Calculated properties

compound, symmetry, case, method, remark, substitution energy [eV]
As2Mo, "C2/m, monoclinic", "substitutional calcium on the molybdenum site (CaMo), 1 in 12", r2SCAN+SOC, doubtful: it includes the strain energy of another functional's geometry, 0.42